Simulation summary

## CK$_2$O$_7$PSc [P2$_1$/m]
DFT-r2SCAN results
m$_h$* along [10$\bar{1}$]: 33 mₑ
hole effective mass along b: 37 mₑ
hole effective mass m$_h$* at 29° from [100]: 44 mₑ

## TlH2PO4 [P21/c]
DFT-r2SCAN results
Tl 6s orbital occupancy per atom: 1.9
occupied Tl 6s band centre relative to the VBM: -2.08 eV
Tl 6p orbital occupancy per atom: 0.4
occupied Tl 6p band centre relative to the VBM: -2.83 eV
H 1s orbital occupancy per atom: 0.4
occupied H 1s band centre relative to the VBM: -7.79 eV

## C$_{17}$H$_{20}$ClN [P2$_1$]
r2SCAN+rVV10 shifted to the HSE06 gap results
principal refractive index at 589 nm (axis inclined 36° to c): 1.66
index of refraction along b at a wavelength of 589 nm: 1.76
refractive index for 589 nm light polarised at an angle of 14° to the a-axis: 1.77

## KCrF3 [C2/m]
DFT-HSE06 results
theoretical minimum direct band gap: 3.73 eV

## CrKO$_4$Rb [P2$_1$/m]
DFT-HSE06 results
theoretical E$_g$: 4.60 eV

## K$_4$PaSc$_3$Te$_8$ [R$\bar{3}$m]
r2SCAN+rVV10 results
E$_{form}$: -1.39 eV/atom

## Al$_3$CaNi [P2$_1$/m]
DFT-r2SCAN results
volume per atom: 17.9 Å3/atom

## Mn2Co3Ge [Cmmm]
DFT-r2SCAN results
net magnetization: 1.57 T
degree of spin polarisation at the Fermi energy: 34 %

## I$_6$MnRbV [C2]
r2SCAN+U+rVV10 results
net magnetization: 0.22 T

## Li$_2$Na$_4$O$_5$Sn [I4mm]
r2SCAN shifted to the HSE06 gap results
threshold energy for direct absorption of 1 per micrometer: 4.46 eV
theoretical absorption onset relative to the band gap: 0.44 eV
threshold energy for direct absorption of 10 per micrometer: 4.78 eV
absorption coefficient at 589 nm from direct transitions: 0.00 per μm
maximum theoretical PV efficiency for a 0.5-micrometer-thick absorber (direct absorption only): 0.0 %

## Mg3RhIn3 [P63/mmc]
DFT-r2SCAN results
real part of the dielectric function at 633 nm: -10
optical dielectric constant (imaginary part, 633 nm): 21

## manganese disulfide (MnS$_2$) [Pnnm]
DFT-r2SCAN results
magnitude of C$_Q$(S): 7.21 MHz
highest S NQR frequency: 4.01 MHz